DFT results

crystal & space group & case & experimental value & functional & remark & result \\
\hline
WHf$_3$O$_8$ & Pmmm & +1% isotropic strain within the (001) plane & - & WC & doubtful: the average over energy may be far from the value at the Fermi level itself, and can even change the other way & electronic DOS in a window of about ±0.4 eV centered on the Fermi energy 0.400 states/eV per atom \\
TiO$_2$ (titanium dioxide) & P6$_2$22 & - & TiO2 (anatase, I41/amd): electron mass = 1 m_e (single crystal) & DFT (PBEsol) & - & electron effective mass m* 1.16 m₀ \\
WTe$_2$ (tungsten ditelluride) & - & two-dimensional crystal & - & hybrid DFT (HSE06) & doubtful: this k-mesh is coarse for a metal & electron work function 4.57 eV \\
cubic LaAlO$_3$ & Pm-3m & - & LaAlO3 (perovskite): band gap = 5.6 eV (d-state bandgap) & r2SCAN+D3(BJ)-ATM+SOC & - & calculated band-gap energy 4.03 eV \\
HfTi3O8 & Cmmm & -0.75% biaxial strain in the (010) plane & - & GFN1-xTB (tight binding) & - & hole effective mass (harmonic mean over directions) 0.831 m₀; E$_{strain}$ 1.391 meV/atom; average in-plane normal stress (+ tensile, − compressive) -3.075 GPa \\
ZrTaC2 & R-3m & - & - & DFT (r2SCAN) & - & electronic DOS in a window of about ±0.2 eV centered on the Fermi energy 0.270 states/eV per atom; ⟨v$_F$⟩ 7.680 10⁵ m/s \\
Co2RuSi & Fm-3m & on the lattice of Co2MnSi & - & DFT-LDA & without LO-TO splitting & highest phonon wavenumber at q = 0 (without LO–TO splitting) 318 cm⁻¹ \\
AlNiZr & P-62m & - & - & DFT (r2SCAN) & - & electronic DOS in a window of about ±0.2 eV centered on the Fermi energy 0.476 states/eV per atom \\
Ag2Al2SSe3 & P3m1 & - & - & PET-OMAD-S+D3(BJ) (machine-learned potential) & without LO-TO splitting & highest phonon wavenumber at q = 0 (without LO–TO splitting) 522 cm⁻¹ \\
CrHfN$_2$ & P-6m2 & - & - & SevenNet-0 (machine-learned potential) & - & lowest optical-branch frequency at the BZ center (negative for an imaginary mode) -96.50 cm⁻¹ \\
Ag$_3$As (silver arsenide) & P6$_3$/mmc & - & - & DFT (PBE) & - & calculated band-gap energy 0.00 eV \\
Pb2CGe & P-4m2 & +2.25% shear strain between [001] and [100] & - & DFT (PBE) & - & nearest-neighbor distance averaged over all atoms 2.483 Å; shortest center-to-vertex distance in the C coordination polyhedron 2.399 Å; longest center-to-vertex distance in the C coordination polyhedron 2.413 Å \\
HfZr2Ti2N5 & R3m & +0.8% biaxial strain in the (0001) plane & - & PET-OMAD-S (machine-learned potential) & - & mean atomic volume 10.8 Å^3/atom \\
ordered GeS$_{0.25}$Te$_{0.75}$ & Pm & +0.75% isotropic strain within the (001) plane & - & rev-vdW-DF2 & - & a-axis lattice constant 4.351 Å; lattice parameter b 4.147 Å; cell parameter along the c axis 11.93 Å; mass density 5.457 g/cm³; nearest-neighbor distance averaged over all atoms 2.715 Å; shortest center-to-vertex distance in the Ge coordination polyhedron 2.493 Å \\
HfZrSr$_2$O$_6$ & P4/mmm & - & - & optB88-vdW & doubtful: it includes the strain energy of another functional's geometry & ΔE$_f$ -3.72 eV/atom \\
VNbTi$_2$O$_8$ & Pmmm & +1% isotropic strain within the (100) plane & - & SevenNet-0 (machine-learned potential) & - & E$_{strain}$ 1.833 meV/atom; average in-plane normal stress (+ tensile, − compressive) 2.657 GPa \\